DFT results

crystal	space group	theory	result
CrCaP2O7	P-1	r2SCAN+U	ΔH_f -2.7 eV per atom
InScSe2	R-3m	r2SCAN+rVV10	dω/dP of the highest-frequency phonon 5.6 cm-1/GPa; mode Grüneisen parameter of the highest-frequency phonon 0.97; min. Grüneisen γ (modes ≥ 50 cm-1) 0.7; bulk modulus 48 GPa